Calculated properties

We ran GW (G₀W₀@r2SCAN) on the As3 Ba1 (001) surface (P2₁/c) (8.5 Å film) and found that its calculated band gap is 1.13 eV.